compound, system, method, remark, result
interstitial H near the interface of amorphous SiO2 on amorphous InGaZnO4, "0.6 Å into the amorphous SiO2 from interface 2, bonded to 1 O at charge +1, bonded to 1 In + 1 Zn at charge -1", TASK, one site in one model; one charge is only metastable; includes a wider rearrangement of the stack; its depth differs with its charge; the same calculation in HSE06 missed its lab check, (+1/-1) charge transition level above the VBM of amorphous InGaZnO4 2.68 eV
V_Ga close to the interface of amorphous Al2O3 deposited on amorphous InGaZnO4, "d_int = 0.4 Å (in a-InGaZnO4, from interface #1)", HSE06, one site in one model; the glass itself may hold the carrier; includes a wider rearrangement of the stack; this method missed its lab check, (+1/-1) charge transition level above the VBM of amorphous InGaZnO4 1.99 eV; (+1/-3) charge transition level above the VBM of amorphous InGaZnO4 2.00 eV; (-1/-3) charge transition level above the VBM of amorphous InGaZnO4 2.01 eV